First-principles data

GaAlN$_2$ (P3m1, #156), biaxial ε$_∥$ = -2.4%, (0001) plane
functional: r2SCAN+D3(BJ)
average electron effective mass: 0.26 m_e

sodium azide (R$\bar{3}$m, #166), uniaxial strain ∥ [0001]: +3%, transverse dimensions constant
functional: LDA
average electron effective mass: 1.36 m_e

antifluorite sodium oxide, at 10 gigapascals
functional: WC
average electron effective mass: 0.35 m_e

zinc-blende ZnS
functional: revPBE+D3(BJ)
average electron effective mass: 0.18 m_e
measured: electron mass 0.34 m_e (cubic)

HfPtSi (F-43m), -1.2% biaxial strain in the (001) plane
functional: PBEsol
remark: doubtful
average electron effective mass: 1.07 m_e

wurtzite MgSe (P63mc)
functional: PBEsol
average electron effective mass: 0.19 m_e

beryllium telluride (F$\bar{4}$3m, #216), -0.5% [111] uniaxial strain
functional: PBEsol
average electron effective mass: 0.34 m_e

tetragonal germanium disulfide (I$\bar{4}$2d, #122)
functional: MS2
average electron effective mass: 0.77 m_e

Mg$_2$TiSiO$_6$ (R3, #146)
functional: r2SCAN
remark: doubtful
average electron effective mass: 2.29 m_e

Ca$_3$NSb (Pm$\bar{3}$m, #221), -0.8% [001] uniaxial strain
functional: PBEsol
remark: doubtful: the gap is so narrow that the bands may be inverted
average electron effective mass: 0.14 m_e

rock-salt magnesium oxide, +1.6% [001] uniaxial strain
functional: rev-vdW-DF2
average electron effective mass: 0.34 m_e

rock-salt RbF (Fm-3m), at 3 GPa
functional: PBEsol
average electron effective mass: 0.45 m_e